Simulation summary

Formula	Symmetry	Case	Theory	Remark	Result
single gas-phase pair of neutral Ga and Au atoms	-	lowest-energy state found, with respect to the isolated atoms	scalar-relativistic ωB97M-V	not checked against measurements	interaction energy (0.35 Å apart) 8479.1 eV; interaction energy (0.4 Å apart) 5800.3 eV; interaction energy (0.45 Å apart) 4096.4 eV; interaction energy (0.5 Å apart) 2940.3 eV; interaction energy (0.6 Å apart) 1542.0 eV; interaction energy (0.7 Å apart) 856.6 eV
amorphous SiO₂ with 4.1 OH per 100 Å² of surface	-	(diisopropylamino)silane adsorbed, lateral cell area 1.45 nm², under 10 Pa of gas	transition-state theory on optB88-vdW//r2SCAN+rVV10	not checked against measurements; one patch of a glass that a learned potential made; the reference surface relaxed to a lower form; the slab has a lower form	log10 of the equilibrium fractional coverage by the intact molecule, ignoring reactions (250 °C) -2.7
HfSiO4	I41/amd	P on Hf's site, with the pure elements as reservoirs	rev-vdW-DF2 with HSE06 band edges	not checked against measurements	formation energy with Fermi level in mid gap 9.42 eV; most stable charge with Fermi level in mid gap -1 e
(2×1) phase of H-covered Si(001)	-	reaction GeH4(g) + H* → GeH3* + H2(g) (exchange with a surface group; the molecule's Ge atom gives one of its own H atoms to the leaving group, and takes the surface's) at a surface Si atom, periodic surface cell, 2.36 nm²	transition-state theory on ωB97M-V//r2SCAN+rVV10 with a CCSD(T) cluster correction	not checked against measurements	log10 of the rate of crossing the barrier in s⁻¹ (from the gas at 1 Torr, per free site, 400 °C) -10.0; log10 of the rate of crossing the barrier in s⁻¹ (from the gas at 1 Torr, per free site, 600 °C) -6.5; log10 of the rate of crossing the barrier in s⁻¹ (from the gas at 1 Torr, per free site, 800 °C) -4.2; log10 of the rate of crossing the barrier in s⁻¹ (from the gas at 1 Torr, per free site, 1000 °C) -2.7; log10 of the rate constant of crossing the barrier in s⁻¹ (from the adsorbed state, 400 °C) -2.6; log10 of the rate constant of crossing the barrier in s⁻¹ (from the adsorbed state, 600 °C) 1.1
InGaZnO₄ (amorphous, low density, 4.75 g/cm³)	-	O atom (bonded to 2 In and 1 Zn; 3.94 Å from the defect) at interstitial H (charge -1; as H on metal; nearest metals Ga at 1.7 Å, Zn at 1.7 Å, Zn at 3.4 Å, In at 3.6 Å and Zn at 3.6 Å)	LAK on r2SCAN geometries	such values missed their lab check; a learned potential made the glass; usually not the lowest form at this charge	quadrupole coupling C_Q of ¹⁷O 4.20 MHz
HBr adsorbed on the Si-terminated (111) face of C54-type TiSi₂ after preadsorption of 8.8 Br atoms per nm²	-	cell cross-section 1.36 nm^2	optB88-vdW//rev-vdW-DF2	the same calculation in rev-vdW-DF2 missed its lab check on clean surfaces; the surface itself rearranges; an adsorbed state may be short-lived; the layer has a lower arrangement that the search missed; the search may have missed a lower arrangement of the layer; may include a further rebuilding of the surface; the layer is metastable	adsorption energy (negative if bound) -0.30 eV; change in adsorption energy from the clean surface (positive if weaker) -0.01 eV
initially bare bixbyite In2O3(111), after adsorbing 1.7 HF per nm²	-	1.78 nm² cell	r2SCAN+rVV10	-	mean Bader charge (added H bonded to 1 O) 0.58 e; mean H-O bond length (added H bonded to 1 O) 0.964 Å
TiSi	Pnma, #62	(001) surface plane, outer planes as cut: Ti/Si/Si/Ti at depths of 0.0/0.1/1.1/1.2 Å, axes: 6.5 × 3.6 × 5.0 Å	RPBE//rev-vdW-DF2	not checked against measurements	surface energy 1.72 J/m²